MACE-MPA-0+D3(BJ) (machine-learned potential) gives Zn₂OS [I4̄2d] a bulk modulus of 94 GPa.

rVV10 predicts that Co₂CrSe₄ [P4̄2m] has a lowest optical phonon at the zone centre (negative if imaginary) of 70.60 cm⁻¹.

DFT-r2SCAN predicts that GeTi₃O₈ [P2/m] (remark: without LO-TO splitting) has a top optical phonon of 825 cm-1.

DFT-HSE06 gives Fr₂MoCuI₆ [Fm3̄m] (at 1.5 GPa) (remark: not the ground state) a net moment of 0.30 μB/atom.

DFT-r2SCAN gives In₂BiSbSe₄ [P2/m] (-0.8% biaxial strain in the (001) plane) a longest distance from Bi to its first shell of neighbours of 2.971 Å and a strain normal to the (001) plane of 0.997 %.

r²SCAN+rVV10+SOC gives Pb₃Zn₂Se₅ [R3m] (on the lattice of Pb3Zn2S5) a computed band gap of 0.32 eV.

r²SCAN+rVV10 predicts that Ni₂Ge₃O₈ [C2/m] has a net moment of 0.31 μB/atom.

r²SCAN+D3(BJ)-ATM gives Y₂SiMoO₈ [I4̄] (+1.2% biaxial strain in the (001) plane) a static permittivity of 15.6.

DFT-r2SCAN predicts that InAu₂Sb [Pm] (+0.75% uniaxial strain along [010]) has a longest distance from Sb to its first shell of neighbours of 2.904 Å and a mean transverse strain of -0.288 %.

MACE-MPA-0 (machine-learned potential) predicts that Sc₂Co₂Al [Immm] has a bulk modulus of 105 GPa.

HSEsol predicts that TaNi₅ [F4̄3m] (+1.2% uniaxial strain along [111]) has a computed band gap of 0.00 eV.

DFT-PBEsol gives La₆MnZnN₂ [I4/mmm] a bulk modulus of 58 GPa.